DFT results

At the DFT (r2SCAN) level, the (101) surface of Sr2Ag (space group I4/mcm) (7.9 Å film) shows a calculated band gap of 0.00 eV.
According to r²SCAN+D3(BJ), the Ir$_5$ZnAl$_4$(110) surface (space group P4/mmm) (t$_{film}$ = 8.4 Å) has a calculated band gap of 0.00 eV.